Crystal, Symmetry, experimental value, Theory, Computed band gap [eV]
CuInSiTe4, "I-4, tetragonal", -, HSE, 1.54
InMo3Te3, P63/m, "band gap = 0 eV (a metal, no gap)", HSE06 with spin-orbit coupling, 0.00
Ag2CdSnTe3S, "Cm, monoclinic", -, HSE, 0.61
TlOH·H2O, "Cmc2_1, orthorhombic", -, HSE, 4.05